Compound; Space group; Case; Functional; r_min(Sn–S), charge state q = +6 [Å]; off-centre displacement of the Sn atom at charge +6 [Å]; r_min(Sn–S), charge state q = +4 [Å]; off-centre displacement of the Sn atom at charge +4 [Å]; r_min(Sn–S), charge state q = +2 [Å]; off-centre displacement of the Sn atom at charge +2 [Å]
stibnite Sb2S3; Pnma; Sn on S's site, on the 4c site with 3 Sb neighbours at a mean 2.75 Å; DD-RSH-CAM; 2.47; 0.72; 2.54; 1.57; 2.49; 1.44